DFT results

PBEsol predicts that B11 TiAg (space group P4/nmm) (+0.8% biaxial strain in the (110) plane) has a density of states within about 0.2 eV of the Fermi energy of 0.484 states/eV per atom, a mean Fermi speed of 3.611 10⁵ m/s, a strain energy per atom of 0.758 meV/atom and a half-trace of the in-plane stress tensor (compression negative) of 0.893 GPa.
LDA predicts that AlScIn2O6 (space group Cm) (remark: doubtful) has a reciprocal of the direction-averaged inverse hole effective mass of 3.177 m_e.
PBEsol gives PdCo (space group Pm-3m) a net spin moment of 1.1 μB/atom. Experiment gives PdCo (Fm-3m) a saturation moment per atom of 1.16 μB (extrapolated to 0 K and infinite field, magnetic induction).
LDA gives a sheet of ZrPI a reciprocal of the direction-averaged inverse hole effective mass of 0.310 m_e.
MACE-MPA-0 (machine-learned potential) gives HfSiO4 (space group Fmmm) (+2.4% biaxial strain in the (100) plane) a strain energy per atom of 10.48 meV/atom and a half-trace of the in-plane stress tensor (compression negative) of 2.994 GPa.
PBE gives NaLiNb2O6 (space group R3) (-0.8% biaxial strain in the (11-20) plane) an electron effective mass m* of 1.30 m_e.
PBE gives PbSiGe2 (space group P3m1) (-1.6% biaxial strain in the (0001) plane) an ε_zz (z normal to the (0001) plane) of 1.087 %.
LDA gives ordered Sn0.125Si0.375Ge0.5 (space group Pmm2) a lowest Γ-point phonon frequency excluding acoustic modes (imaginary reported as negative) of 55.91 cm⁻¹.